Relaxed structures from a DFT study of Si on Ga's site at the Ga core of the 30° Shockley partial in GaSb (F-43m)

They can include metastable forms and reference structures, such as a clean host or a free molecule. Learned potentials proposed many of the starting structures, and made any amorphous part.

The defect in the perfect supercell (Ga287Sb288Si, charge +1), relaxed in r2SCAN:
576
Lattice="22.5373 -21.2484 0 22.5373 21.2484 0 0 0 17.3492" pbc="T T T"
Sb 22.54 -18.59 0
Ga 25.045 -17.705 0
Sb 17.53 -15.053 0
Sb 25.044 -15.049 0
Ga 20.034 -14.166 0
Ga 27.548 -14.165 0
Sb 12.521 -11.512 0
Sb 20.034 -11.51 0
Sb 27.547 -11.508 -0.001
Ga 15.026 -10.626 0
Ga 22.538 -10.623 0
Ga 30.051 -10.624 0.002
Sb 15.026 -7.97 0
Sb 22.539 -7.968 0
Ga 10.018 -7.085 0.001
Ga 17.53 -7.084 0
Ga 25.042 -7.08 0
Ga 32.564 -7.063 0.022
Sb 10.018 -4.43 0
Sb 17.528 -4.428 0
Sb 25.038 -4.425 0
Sb 32.541 -4.416 0.003
Sb 40.077 -4.416 0.01
Ga 35.044 -3.557 0.023
Ga 5.013 -3.542 0
Ga 12.521 -3.545 0
Ga 20.031 -3.54 0
Ga 27.539 -3.536 0.001
Sb 5.011 -0.886 0
Sb 12.521 -0.889 0
Sb 20.031 -0.884 0.001
Sb 27.541 -0.882 0
Sb 42.574 -0.881 0.002
Ga 0.006 0.004 0
Ga 7.515 -0.002 0
Ga 15.025 -0.004 0
Ga 22.534 0.002 0
Ga 30.043 0.005 0.001
Ga 37.564 -0.001 0.002
Sb 7.513 2.655 0
Sb 15.025 2.652 0.001
Sb 22.535 2.657 0.001
Sb 30.047 2.659 0
Sb 37.563 2.654 -0.001
Ga 10.017 3.536 0
Ga 17.528 3.538 0.001
Ga 25.039 3.543 0.001
Ga 32.553 3.539 0
Ga 40.068 3.54 0
Sb 10.014 6.194 0.001
Sb 17.53 6.196 0.002
Sb 25.041 6.198 0.001
Sb 32.555 6.195 0
Ga 12.519 7.066 0.001
Ga 20.035 7.08 0
Ga 27.545 7.083 0
Ga 35.058 7.081 0
Sb 12.514 9.726 0.009
Sb 20.037 9.737 0.002
Sb 27.546 9.739 0.001
Ga 22.542 10.624 0
Ga 30.051 10.622 0
Sb 22.539 13.28 0.002
Sb 30.05 13.278 0.001
Ga 25.045 14.167 0.001
Sb 25.045 16.822 0.001
Ga 20.049 17.715 0.001
Ga 21.289 -17.704 2.169
Sb 28.796 -15.053 2.169
Sb 21.288 -15.049 2.169
Ga 16.278 -14.167 2.168
Ga 23.792 -14.164 2.168
Sb 16.278 -11.511 2.168
Sb 23.792 -11.508 2.168
Sb 31.297 -11.514 2.171
Ga 11.27 -10.626 2.169
Ga 18.782 -10.625 2.168
Ga 26.295 -10.623 2.168
Sb 11.269 -7.971 2.17
Sb 18.783 -7.969 2.169
Sb 26.302 -7.967 2.164
Sb 33.798 -7.975 2.181
Ga 13.774 -7.085 2.169
Ga 21.286 -7.081 2.168
Ga 28.807 -7.079 2.165
Ga 36.283 -7.063 2.175
Sb 6.262 -4.429 2.169
Sb 13.773 -4.429 2.169
Sb 21.283 -4.425 2.169
Sb 28.793 -4.424 2.168
Sb 36.315 -4.416 2.181
Ga 8.766 -3.544 2.169
Ga 16.277 -3.543 2.169
Ga 23.786 -3.539 2.169
Ga 31.291 -3.533 2.179
Ga 38.821 -3.531 2.178
Sb 1.254 -0.884 2.169
Sb 8.765 -0.888 2.169
Sb 16.277 -0.887 2.169
Sb 23.786 -0.883 2.169
Sb 31.299 -0.881 2.168
Sb 38.818 -0.879 2.171
Ga 3.759 0 2.169
Ga 11.269 -0.003 2.169
Ga 18.779 0.001 2.17
Ga 26.289 0.003 2.17
Ga 33.806 -0.01 2.165
Ga 41.324 0.005 2.171
Sb 33.809 2.648 2.164
Sb 3.757 2.655 2.169
Sb 11.269 2.653 2.169
Sb 18.78 2.657 2.17
Sb 26.291 2.658 2.169
Sb 41.321 2.659 2.169
Ga 6.261 3.539 2.169
Ga 13.772 3.536 2.169
Ga 21.284 3.542 2.169
Ga 28.795 3.544 2.169
Ga 36.311 3.54 2.168
Sb 13.772 6.194 2.171
Sb 21.285 6.198 2.17
Sb 28.797 6.199 2.169
Sb 36.311 6.195 2.168
Ga 8.762 7.077 2.171
Ga 16.27 7.091 2.162
Ga 23.789 7.083 2.169
Ga 31.302 7.081 2.169
Sb 23.79 9.739 2.17
Sb 31.303 9.736 2.169
Sb 16.271 9.756 2.162
Ga 11.261 10.616 2.177
Ga 18.78 10.625 2.165
Ga 26.295 10.624 2.169
Sb 18.764 13.281 2.163
Sb 26.293 13.28 2.17
Ga 21.276 14.17 2.162
Ga 28.799 14.164 2.17
Sb 21.288 16.824 2.171
Ga 23.795 17.709 2.169
Sb 22.539 -18.591 4.338
Ga 25.044 -17.707 4.338
Sb 25.042 -15.051 4.338
Sb 17.531 -15.049 4.337
Ga 20.036 -14.164 4.337
Ga 27.545 -14.167 4.338
Sb 12.523 -11.512 4.337
Sb 20.035 -11.509 4.337
Sb 27.544 -11.511 4.338
Ga 15.027 -10.626 4.337
Ga 22.539 -10.623 4.337
Ga 30.045 -10.625 4.34
Sb 15.027 -7.97 4.338
Sb 22.542 -7.967 4.335
Sb 30.046 -7.969 4.339
Ga 10.016 -7.086 4.338
Ga 17.531 -7.084 4.338
Ga 25.046 -7.081 4.334
Ga 32.544 -7.077 4.347
Sb 10.017 -4.43 4.338
Sb 17.529 -4.428 4.338
Sb 25.039 -4.425 4.337
Sb 32.55 -4.423 4.34
Sb 40.071 -4.422 4.342
Ga 5.01 -3.543 4.337
Ga 12.521 -3.544 4.338
Ga 20.031 -3.539 4.338
Ga 27.54 -3.538 4.338
Ga 35.05 -3.533 4.347
Sb 5.009 -0.887 4.337
Sb 12.521 -0.888 4.338
Sb 20.031 -0.883 4.339
Sb 27.543 -0.883 4.337
Sb 35.059 -0.881 4.339
Sb 42.574 -0.882 4.339
Ga 0.004 0.003 4.338
Ga 7.514 -0.003 4.337
Ga 15.024 -0.002 4.337
Ga 22.535 0.002 4.338
Ga 30.046 0.004 4.338
Ga 37.563 0.006 4.34
Sb 7.512 2.653 4.338
Sb 15.024 2.654 4.338
Sb 22.535 2.658 4.339
Sb 30.049 2.658 4.337
Sb 37.564 2.659 4.338
Ga 10.016 3.536 4.337
Ga 17.525 3.548 4.335
Ga 25.039 3.543 4.338
Ga 32.555 3.537 4.334
Ga 40.069 3.545 4.338
Sb 10.014 6.193 4.338
Sb 17.523 6.207 4.333
Sb 25.04 6.199 4.339
Sb 32.556 6.193 4.336
Ga 12.517 7.076 4.339
Ga 20.03 7.085 4.336
Ga 27.545 7.083 4.338
Ga 35.059 7.081 4.337
Sb 12.518 9.734 4.341
Sb 20.029 9.742 4.336
Sb 27.545 9.739 4.339
Ga 15.018 10.625 4.338
Ga 22.535 10.627 4.336
Ga 30.051 10.621 4.339
Sb 15.024 13.281 4.329
Sb 22.527 13.282 4.334
Sb 30.048 13.277 4.339
Ga 17.526 14.172 4.338
Ga 25.035 14.166 4.335
Sb 25.042 16.822 4.338
Ga 20.038 17.713 4.339
Ga 21.288 -17.705 6.506
Sb 28.796 -15.053 6.506
Sb 21.287 -15.05 6.506
Ga 16.279 -14.164 6.506
Ga 23.79 -14.165 6.506
Sb 16.28 -11.509 6.506
Sb 23.789 -11.509 6.506
Sb 31.298 -11.513 6.506
Ga 11.27 -10.627 6.506
Ga 18.784 -10.623 6.506
Ga 26.292 -10.624 6.506
Sb 11.27 -7.971 6.506
Sb 18.786 -7.968 6.506
Sb 26.292 -7.968 6.506
Sb 33.804 -7.971 6.505
Ga 13.774 -7.085 6.506
Ga 21.291 -7.082 6.506
Ga 28.792 -7.079 6.506
Ga 36.303 -7.077 6.506
Sb 6.26 -4.429 6.506
Sb 13.773 -4.429 6.506
Sb 21.285 -4.426 6.506
Sb 28.794 -4.425 6.506
Sb 36.312 -4.423 6.506
Ga 8.765 -3.545 6.506
Ga 16.277 -3.542 6.506
Ga 23.787 -3.54 6.506
Ga 31.294 -3.535 6.506
Ga 38.815 -3.533 6.507
Sb 1.254 -0.884 6.506
Sb 8.764 -0.888 6.506
Sb 16.276 -0.886 6.506
Sb 23.788 -0.884 6.506
Sb 31.299 -0.881 6.506
Sb 38.817 -0.88 6.506
Ga 3.759 0 6.506
Ga 11.268 -0.004 6.506
Ga 18.778 0.006 6.506
Ga 26.291 0.002 6.506
Ga 33.802 0.005 6.506
Ga 41.322 0.005 6.506
Sb 3.757 2.655 6.506
Sb 11.268 2.652 6.506
Sb 18.776 2.665 6.506
Sb 26.293 2.658 6.506
Sb 33.807 2.658 6.506
Sb 41.321 2.659 6.506
Ga 6.261 3.539 6.506
Ga 13.771 3.537 6.506
Ga 21.282 3.545 6.506
Ga 28.797 3.543 6.506
Ga 36.311 3.544 6.506
Sb 13.771 6.194 6.506
Sb 21.281 6.202 6.506
Sb 28.798 6.198 6.506
Sb 36.312 6.198 6.506
Ga 8.762 7.079 6.506
Ga 16.272 7.085 6.506
Ga 23.786 7.085 6.506
Ga 31.304 7.077 6.506
Sb 16.274 9.742 6.506
Sb 23.785 9.741 6.506
Sb 31.304 9.734 6.506
Ga 11.262 10.621 6.506
Ga 18.778 10.626 6.506
Ga 26.291 10.625 6.506
Sb 18.777 13.282 6.506
Sb 26.285 13.28 6.506
Ga 21.283 14.169 6.506
Ga 28.793 14.163 6.506
Sb 21.288 16.824 6.507
Ga 23.793 17.709 6.506
Sb 22.539 -18.591 8.675
Ga 25.044 -17.707 8.675
Sb 25.042 -15.051 8.675
Sb 17.531 -15.049 8.675
Ga 20.035 -14.164 8.675
Ga 27.545 -14.167 8.674
Sb 12.523 -11.512 8.675
Sb 20.035 -11.509 8.675
Sb 27.544 -11.511 8.675
Ga 15.027 -10.626 8.675
Ga 22.539 -10.623 8.675
Ga 30.046 -10.625 8.672
Sb 15.027 -7.97 8.675
Sb 22.542 -7.967 8.677
Sb 30.047 -7.969 8.674
Ga 10.016 -7.086 8.674
Ga 17.531 -7.084 8.674
Ga 25.046 -7.081 8.678
Ga 32.544 -7.077 8.664
Sb 10.017 -4.43 8.675
Sb 17.529 -4.428 8.674
Sb 25.039 -4.425 8.675
Sb 32.55 -4.423 8.672
Sb 40.071 -4.422 8.672
Ga 5.011 -3.543 8.675
Ga 12.521 -3.544 8.675
Ga 20.032 -3.539 8.674
Ga 27.54 -3.538 8.674
Ga 35.05 -3.533 8.665
Sb 5.009 -0.887 8.675
Sb 12.521 -0.888 8.675
Sb 20.031 -0.883 8.673
Sb 27.543 -0.883 8.675
Sb 35.059 -0.882 8.674
Sb 42.574 -0.882 8.674
Ga 0.005 0.003 8.675
Ga 7.514 -0.003 8.675
Ga 15.024 -0.003 8.675
Ga 22.535 0.002 8.674
Ga 30.046 0.004 8.674
Ga 37.563 0.005 8.673
Sb 7.512 2.653 8.675
Sb 15.024 2.654 8.674
Sb 22.535 2.658 8.673
Sb 30.049 2.658 8.675
Sb 37.564 2.659 8.675
Ga 10.016 3.536 8.675
Ga 17.525 3.547 8.677
Ga 25.039 3.544 8.674
Ga 32.555 3.537 8.678
Ga 40.069 3.544 8.675
Sb 10.014 6.193 8.674
Sb 17.524 6.207 8.678
Sb 25.04 6.199 8.673
Sb 32.556 6.193 8.677
Ga 12.517 7.076 8.674
Ga 20.03 7.085 8.676
Ga 27.544 7.083 8.674
Ga 35.06 7.081 8.676
Sb 12.518 9.734 8.671
Sb 20.029 9.742 8.675
Sb 27.545 9.739 8.674
Ga 15.018 10.625 8.674
Ga 22.535 10.627 8.676
Ga 30.05 10.621 8.674
Sb 15.025 13.281 8.683
Sb 22.527 13.282 8.678
Sb 30.049 13.277 8.673
Ga 17.527 14.172 8.674
Ga 25.036 14.166 8.677
Sb 25.042 16.822 8.675
Ga 20.038 17.713 8.674
Ga 21.289 -17.704 10.843
Sb 28.796 -15.053 10.843
Sb 21.288 -15.049 10.844
Ga 16.278 -14.167 10.844
Ga 23.792 -14.164 10.844
Sb 16.278 -11.511 10.844
Sb 23.792 -11.508 10.844
Sb 31.297 -11.514 10.841
Ga 11.27 -10.626 10.843
Ga 18.782 -10.625 10.844
Ga 26.295 -10.623 10.844
Sb 11.269 -7.971 10.843
Sb 18.783 -7.969 10.844
Sb 26.302 -7.967 10.848
Sb 33.798 -7.975 10.831
Ga 13.774 -7.085 10.843
Ga 21.286 -7.081 10.844
Ga 28.807 -7.079 10.847
Ga 36.283 -7.064 10.837
Sb 6.262 -4.429 10.843
Sb 13.773 -4.429 10.843
Sb 21.283 -4.425 10.843
Sb 28.793 -4.424 10.844
Sb 36.315 -4.417 10.831
Ga 8.766 -3.544 10.843
Ga 16.277 -3.544 10.843
Ga 23.786 -3.539 10.843
Ga 31.291 -3.533 10.834
Ga 38.821 -3.531 10.836
Sb 1.254 -0.884 10.844
Sb 8.765 -0.888 10.843
Sb 16.276 -0.887 10.843
Sb 23.786 -0.883 10.843
Sb 31.299 -0.881 10.844
Sb 38.818 -0.879 10.841
Ga 3.759 0 10.844
Ga 11.269 -0.004 10.843
Ga 18.779 0 10.842
Ga 26.289 0.003 10.842
Ga 33.806 -0.01 10.847
Ga 41.324 0.005 10.842
Sb 33.809 2.648 10.848
Sb 3.757 2.655 10.844
Sb 11.268 2.653 10.843
Sb 18.78 2.657 10.842
Sb 26.291 2.658 10.843
Sb 41.321 2.659 10.843
Ga 6.261 3.539 10.843
Ga 13.772 3.536 10.843
Ga 21.284 3.542 10.843
Ga 28.795 3.544 10.843
Ga 36.311 3.54 10.844
Sb 13.772 6.194 10.841
Sb 21.285 6.198 10.842
Sb 28.797 6.199 10.843
Sb 36.311 6.195 10.844
Ga 8.762 7.077 10.842
Ga 16.27 7.09 10.85
Ga 23.789 7.083 10.843
Ga 31.302 7.081 10.844
Sb 23.789 9.739 10.842
Sb 31.302 9.736 10.843
Sb 16.271 9.755 10.849
Ga 11.261 10.616 10.835
Ga 18.78 10.625 10.846
Ga 26.294 10.624 10.843
Sb 18.764 13.281 10.85
Sb 26.293 13.28 10.842
Ga 28.799 14.164 10.843
Sb 21.289 16.824 10.842
Ga 23.795 17.709 10.844
Ga 21.277 14.17 10.85
Sb 22.54 -18.59 13.012
Ga 25.045 -17.705 13.012
Sb 17.53 -15.053 13.013
Sb 25.044 -15.049 13.013
Ga 20.034 -14.166 13.012
Ga 27.548 -14.165 13.012
Sb 12.522 -11.512 13.012
Sb 20.034 -11.51 13.012
Sb 27.548 -11.508 13.013
Ga 15.026 -10.626 13.012
Ga 22.538 -10.623 13.012
Ga 30.051 -10.624 13.01
Sb 15.026 -7.97 13.012
Sb 22.539 -7.968 13.012
Sb 30.064 -7.968 13.022
Ga 10.018 -7.085 13.012
Ga 17.53 -7.084 13.012
Ga 25.042 -7.081 13.012
Ga 32.564 -7.063 12.989
Sb 10.018 -4.43 13.012
Sb 17.528 -4.428 13.012
Sb 25.038 -4.425 13.012
Sb 32.54 -4.416 13.01
Sb 40.077 -4.416 13.003
Ga 35.044 -3.557 12.989
Ga 5.013 -3.542 13.012
Ga 12.521 -3.545 13.012
Ga 20.031 -3.54 13.012
Ga 27.539 -3.536 13.011
Sb 5.011 -0.886 13.012
Sb 12.521 -0.889 13.012
Sb 20.031 -0.884 13.011
Sb 27.541 -0.882 13.012
Sb 35.064 -0.898 13.022
Sb 42.574 -0.881 13.011
Ga 0.006 0.004 13.013
Ga 7.515 -0.002 13.012
Ga 15.025 -0.005 13.012
Ga 22.534 0.002 13.012
Ga 30.043 0.004 13.011
Ga 37.564 -0.001 13.01
Sb 7.513 2.655 13.012
Sb 15.025 2.652 13.011
Sb 22.535 2.657 13.011
Sb 30.048 2.658 13.012
Sb 37.563 2.654 13.013
Ga 10.017 3.536 13.012
Ga 17.528 3.538 13.011
Ga 25.039 3.543 13.011
Ga 32.553 3.539 13.012
Ga 40.068 3.54 13.012
Sb 10.014 6.194 13.011
Sb 17.53 6.196 13.01
Sb 25.041 6.199 13.011
Sb 32.555 6.195 13.012
Ga 12.519 7.065 13.011
Ga 20.034 7.08 13.012
Ga 27.545 7.083 13.012
Ga 35.058 7.081 13.012
Sb 12.515 9.726 13.003
Sb 20.037 9.737 13.01
Sb 27.546 9.739 13.012
Ga 15.011 10.605 13.033
Ga 22.541 10.624 13.012
Ga 30.051 10.622 13.012
Sb 15.01 13.291 13.035
Sb 22.54 13.28 13.01
Sb 30.05 13.278 13.012
Ga 17.543 14.185 13.033
Ga 25.045 14.167 13.011
Sb 25.045 16.822 13.012
Ga 20.05 17.715 13.011
Ga 21.284 -17.711 15.181
Sb 21.285 -15.054 15.181
Sb 28.804 -15.044 15.181
Ga 16.278 -14.167 15.181
Ga 23.789 -14.167 15.181
Sb 16.278 -11.511 15.181
Sb 23.79 -11.51 15.181
Sb 31.31 -11.495 15.181
Ga 11.269 -10.626 15.181
Ga 18.782 -10.625 15.181
Ga 26.293 -10.624 15.181
Sb 11.269 -7.971 15.181
Sb 18.782 -7.969 15.181
Sb 26.295 -7.968 15.181
Sb 33.835 -7.958 15.18
Ga 13.774 -7.085 15.181
Ga 21.286 -7.082 15.181
Ga 28.797 -7.078 15.181
Si 36.31 -7.082 15.18
Sb 36.31 -4.458 15.181
Sb 6.262 -4.428 15.181
Sb 13.773 -4.43 15.181
Sb 21.283 -4.426 15.181
Sb 28.79 -4.424 15.181
Ga 38.841 -3.557 15.181
Ga 8.767 -3.544 15.181
Ga 16.276 -3.544 15.181
Ga 23.786 -3.539 15.181
Ga 31.288 -3.532 15.181
Sb 1.257 -0.881 15.181
Sb 8.765 -0.888 15.181
Sb 16.276 -0.888 15.181
Sb 23.786 -0.884 15.181
Sb 31.297 -0.88 15.181
Sb 38.805 -0.898 15.181
Ga 3.763 0.004 15.181
Ga 11.27 -0.005 15.181
Ga 18.779 0 15.181
Ga 26.288 0.003 15.181
Ga 33.801 -0.001 15.181
Ga 41.317 -0.009 15.181
Sb 41.315 2.649 15.181
Sb 3.761 2.66 15.181
Sb 11.268 2.652 15.181
Sb 18.78 2.657 15.181
Sb 26.291 2.658 15.181
Sb 33.807 2.653 15.181
Ga 6.266 3.546 15.181
Ga 13.772 3.532 15.18
Ga 21.284 3.541 15.181
Ga 28.795 3.543 15.181
Ga 36.31 3.541 15.181
Sb 13.773 6.19 15.181
Sb 21.286 6.197 15.181
Sb 28.797 6.198 15.181
Sb 36.311 6.196 15.181
Ga 8.773 7.089 15.181
Ga 16.277 7.067 15.18
Ga 23.79 7.083 15.181
Ga 31.302 7.081 15.181
Sb 16.288 9.727 15.18
Sb 23.791 9.739 15.181
Sb 31.303 9.736 15.181
Ga 11.292 10.604 15.18
Ga 18.792 10.617 15.181
Ga 26.296 10.625 15.181
Sb 18.796 13.275 15.181
Sb 26.294 13.28 15.181
Ga 21.301 14.172 15.181
Ga 28.799 14.164 15.181
Sb 21.293 16.826 15.181
Ga 23.799 17.712 15.181
Sb 30.064 -7.968 17.339
Sb 35.064 -0.898 17.34
Ga 15.011 10.605 17.328
Sb 15.01 13.291 17.326
Ga 17.543 14.186 17.328
